First-principles data

We ran r2SCAN+rVV10 on anatase TiO2 co-doped with 1 Dy substituting for Ti and 1 interstitial H per 16 formula units (relaxed to zero stress, lowest-energy configuration sampled) (remark: this method missed its lab check; the rutile cell can't hold a distortion that may lower it; these methods wrongly put other TiO2 phases below rutile) and found that its energy relative to rutile is 7.3 meV per formula unit.